{"compound": "otherwise hydrogen-terminated Si(001) 2x1 surface with non-rebonded SB-type steps", "system": "reaction BH3(g) → BH2* + H* (dissociative adsorption) at two neighbouring atoms of a step's edge (bare Si and bare Si), 4.73 nm² supercell", "method": "r2SCAN+rVV10", "ZPE(adsorbed state before reaction) − ZPE(separated reactants) [eV]": 0.07, "ΔZPE of reaction (separated reactants → product) [eV]": 0.07}
{"compound": "α-cristobalite SiO2(101) with 4.9 single silanols per nm²", "system": "reaction O-Hf(C5H5)(NMe2)2* + H2O → O-Hf(C5H5)(NMe2)(OH)* + HNMe2 (co-reactant's ligand exchange; following O-H* + HfCp(NMe2)3 → O-Hf(C5H5)(NMe2)2* + HNMe2; the grafted Hf is bonded to one O of the surface), 1.63 nm² cell", "method": "r2SCAN+rVV10", "ZPE(adsorbed state before reaction) − ZPE(separated reactants) [eV]": 0.11, "ΔZPE of reaction (separated reactants → separated products) [eV]": 0.08}
{"compound": "amorphous HfO2 with 6.7 F per nm²", "system": "etch step *HfF4 + HCl(g) → *HfF4-Cl + H (on 1 O) (HCl splitting its H-Cl bond), at a site where one Hf atom starts bonded to O at 1.96, O at 2.03, O at 2.03, F at 2.16, F at 2.18, F at 2.25, F at 2.43 Å, 1.19 nm² cell", "method": "r2SCAN+rVV10", "remark": "one patch of a glass that a learned potential made; one site of one small amorphous model; the surface is metastable, as it has a lower form", "ZPE correction to E_ads before reaction [eV]": 0.05}